HSE06-D3(BJ)//r2SCAN+rVV10 gives the reaction Hf(NO3)4 → Hf(NO3)3* + NO3* at a full inhibitor layer of aniline (bound by aniline + OH* → C6H6N* + H2O; 4.2 per nm²), less one molecule per cell, on amorphous HfO2 with 6.7 OH per nm² (1.19 nm² cell) (remark: not checked against measurements; one patch of a glass that a learned potential made) a reaction energy from the separated reactants to the adsorbed products of -0.38 eV. r2SCAN+rVV10 gives the reaction [C5H4N]* + Mo(CO)6 → [C5H4N]Mo(CO)5* + CO at a full inhibitor layer of pyridine (bound by pyridine → C5H4N* + ½ H2; 4.5 per nm²), less one molecule per cell, on pristine TiN(100) (slab cell with a surface area of 1.78 nm²) (remark: not checked against measurements; from a constrained structure, not a true saddle) an E_TS relative to the separated reactants of 3.54 eV. rev-vdW-DF2//r2SCAN+rVV10 gives MoO2Cl2 adsorbed on a full inhibitor layer of benzoic acid (bound by PhCOOH + OH* → C7H5O2* + H2O; 3.4 per nm²), less one molecule per cell, on amorphous SiO2 with 4.1 OH per nm² (1.45 nm² cell) (remark: not checked against measurements; one patch of a glass that a learned potential made; the slab has a lower form) an adsorption energy for molecular (undissociated) adsorption, negative if favorable of -0.79 eV. transition-state theory on optB88-vdW//r2SCAN+rVV10 predicts that the reaction Ru(tmm)(CO)3 → Ru(tmm)(CO)2* + CO* (Ru(tmm)(CO)3 = tricarbonyl(trimethylenemethane)ruthenium) at a full inhibitor layer of phenol (bound by phenol → C6H5O* + ½ H2; 2.5 per nm²) on bare Ru(0001) (1.57 nm² cell, gas at 10 Pa) (remark: not checked against measurements; from a constrained structure, not a true saddle; the inhibitors move aside, over an unknown barrier; the product can fall back, so it assumes a further step that takes 1 s; the top may be a constrained point on the way into the layer; with estimated vibrations) has a log10 of the site-normalized net reaction rate in s⁻¹ at 150 °C, with competing channels neglected of -12.3, a log10 of the site-normalized net reaction rate in s⁻¹ at 250 °C, with competing channels neglected of -12.7 and a log10 of the site-normalized net reaction rate in s⁻¹ at 350 °C, with competing channels neglected of -12.9. transition-state theory on optB88-vdW//r2SCAN+rVV10 predicts that the reaction C8H20NSi* + H2O → SiMe2(nBu)(NMe2) + OH* at a full inhibitor layer of butyl(dimethylamino)dimethylsilane (bound by SiMe2(nBu)(NMe2) → SiC8H20N* + ½ H2; 2.0 per nm²) on bare tungsten(110) (10 Pa gas pressure, 1.48 nm² cell) (remark: r2SCAN+rVV10 missed its lab check on layers' densities and losses; a higher saddle may lie on the way) has an Arrhenius activation energy at 250 °C, relative to the adsorbed state of 0.62 eV, a log10[k(250 °C)/s⁻¹] for the adsorbed precursor state reacting of 5.5, a log k_b (base 10, backward reaction, s⁻¹) at 250 °C of -3.2 and a log10 of the reactive sticking coefficient at 250 °C of -8.7.